DFT results

harmonic transition-state theory on r2SCAN+rVV10//rev-vdW-DF2 gives the reaction CH2C* + O* → CHC* + OH* on Ir(211) (remark: the same calculation in rev-vdW-DF2 missed its lab check on barriers; a lower path, on which other bonds change too, may exist) a log10(k_f/s⁻¹) at 200 °C, per site at unit coverages of -4.0, a log10(k_f/s⁻¹) at 300 °C, per site at unit coverages of -1.1, a log10(k_f/s⁻¹) at 400 °C, per site at unit coverages of 1.0 and a log10 k_b (s⁻¹ per site, unit coverages) at 300 °C of -5.2.
harmonic transition-state theory on optB88-vdW//rev-vdW-DF2 predicts that decomposition of adsorbed CHCO to adsorbed CH and adsorbed CO on the Rh(111) surface (remark: the same calculation in rev-vdW-DF2 missed its lab check on barriers) has a log10 of the rate constant of the forward reaction in s⁻¹ at 200 °C of 10.1, a log10 of the rate constant of the forward reaction in s⁻¹ at 300 °C of 10.6, a log10 of the rate constant of the forward reaction in s⁻¹ at 400 °C of 11.0 and a log10 k_b (s⁻¹ per site, unit coverages) at 300 °C of 0.6.
harmonic transition-state theory on r2SCAN+rVV10//rev-vdW-DF2 predicts that the surface reaction CH3OH(ads) + Br(ads) → CH3O(ads) + HBr(ads) on Mo(111) (remark: the same calculation in rev-vdW-DF2 missed its lab check on barriers) has a log10(k_f/s⁻¹) at 200 °C, per site at unit coverages of -3.6, a log10(k_f/s⁻¹) at 300 °C, per site at unit coverages of -0.5, a log10(k_f/s⁻¹) at 400 °C, per site at unit coverages of 1.6 and a log10 k_b (s⁻¹ per site, unit coverages) at 300 °C of 11.8.
harmonic transition-state theory on RPBE//rev-vdW-DF2 predicts that the elementary step Ru(OH)* + * → Ru* + OH* on Ru(10-15) has a log10 of the rate constant of the forward reaction in s⁻¹ at 200 °C of 9.0, a log10 of the rate constant of the forward reaction in s⁻¹ at 300 °C of 9.8, a log10 of the rate constant of the forward reaction in s⁻¹ at 400 °C of 10.3 and a log10 k_b (s⁻¹ per site, unit coverages) at 300 °C of 7.9.